* delta-molybdenum mononitride (space group No. 186), (101̄0) surface: DFT-r2SCAN specific surface energy 2.30 J/m²
* Ni₂InGe (space group No. 11), (101) surface, no spin: DFT-r2SCAN specific surface energy 1.20 J/m²
* zircon-type scandium vanadate (space group No. 141): DFT-r2SCAN ΔE_f -3.14 eV atom⁻¹
* Y₃Au₄Ga₇ (space group No. 12), (001) surface: the study of adsorption in HSE06+D4 (starting from r²SCAN's structures) E_ads(H) from HSE06+D4 -0.453 eV
* Cu₂AlBO₄ (space group No. 82): an optimally tuned hybrid (PBE-based) SR exact-exchange weight from optimal tuning 34.0 %, quadratic spread of the Wannier function used to tune the functional 1.13 Å²
* Eu₅Zr₃S₁₂ (space group No. 189): DFT-r2SCAN elastic shear modulus 35 GPa, tensile modulus 90 GPa
* LiPdAu₂O₄ (space group No. 12), Va_O⁰: DFT-r2SCAN change in net magnetic moment per vacancy 0.00 μB
* sodium gallate (NaGaO₂) (space group No. 33), temperature: 300, carriers: electrons, doping: 19: DFT-r2SCAN longitudinal elastic stiffness given to AMSET 128 GPa
* ThCu2Zn9 (space group I41/amd): DFT-r2SCAN average energy of a set of vacancies 1.23 eV
* Sr2RhHfO6 (space group C2/m), neutral O vacancy, O-rich: DFT-r2SCAN energy of formation 3.39 eV
* MgZn₇O₈ (space group No. 156): DFT-r2SCAN net magnetization 0.00 μB per atom
* Sc₆SeS₅ (space group No. 12), Va_S⁰, S-rich: DFT-r2SCAN energy of formation 4.33 eV
* Mo₈Ga₄₁ (space group No. 148): revTPSS crystallographic density D_x 7.23 g/cm³, density of states at the Fermi energy 0.41 per eV per atom
* Eu₃H (space group No. 193): DFT-r2SCAN crystallographic density D_x 6.33 g/cm³, decomposition energy (negative if stable) -8 meV atom⁻¹, E_coh 2.53 eV atom⁻¹, density of states at the Fermi energy 0.64 per eV per atom
* Cu5As2 (space group Ibam), (130) surface: DFT-r2SCAN electron work function 4.87 eV
* Ti₄ZnAl₁₁ (space group No. 123), (112) surface: DFT-r2SCAN electron work function 4.24 eV
* Th2Ni5Rh5 (space group Pmmm): DFT-r2SCAN net magnetization 0.00 μB per atom
* Ag2Ga2TeSe3 (space group C2): G0W0@r²SCAN (with r²SCAN's spin-orbit coupling added) computed ΔE_g (direct minus fundamental, SOC-corrected G0W0) 0.00 eV
* ScIrO4 (space group P2/c): DFT-r2SCAN elastic shear modulus 74 GPa, tensile modulus 198 GPa
* Co₃Ni₄ (space group No. 139): DFT-r2SCAN B_0 222 GPa
* PaRu2Al (space group Fm-3m): DFT-r2SCAN ΔE_f -0.59 eV atom⁻¹
* NaGe₃SbTe₅ (space group No. 8), (101) surface: r²SCAN+rVV10 specific surface energy 0.34 J/m²
* K2SiAs2 (space group Ibam): r²SCAN+rVV10 crystallographic density D_x 2.94 g/cm³, decomposition energy (negative if stable) -87 meV atom⁻¹, E_coh 3.14 eV atom⁻¹
* Y3Ga9Al2 (space group Immm): DFT-r2SCAN crystallographic density D_x 5.99 g/cm³, decomposition energy (negative if stable) 31 meV atom⁻¹, E_coh 3.70 eV atom⁻¹, density of states at the Fermi energy 0.25 per eV per atom